Compound	Space group	Theory	Result
CdGaSbSe	R3m	RPA@r²SCAN	ΔHf -0.5 eV atom⁻¹
ZnPbGeO4	Pmc21	PBEsol	ΔHf -1.0 eV atom⁻¹
La2N	P4/mmm	HSE06	N(E) within ~0.2 eV of EF 0.647 states/eV per atom; Fermi-surface average of vF 5.128 10⁵ m/s
rhombohedral ZnCd4STe4	#160	r²SCAN0	average volume per atom 31 Å³/atom